Calculated properties

Cu2GeO3 (Cc), Si substituting for Ge, 16.7% Si / DFT-HSE06 / calculated widest gap near the Fermi level: 1.804 eV / calculated gap between filled and empty levels: 1.804 eV